Simulation summary

[r²SCAN] HfZrO4 (space group P21/c), at 600 K: cutoff frequency for 50% of the phonon heat transport = 77 cm⁻¹, cutoff frequency for 90% of the phonon heat transport = 264 cm⁻¹
[r2SCAN+rVV10] Mg3Al2Se6 (space group R3, No. 146), 600 K: cutoff frequency for 50% of the phonon heat transport = 34 cm⁻¹, cutoff frequency for 90% of the phonon heat transport = 104 cm⁻¹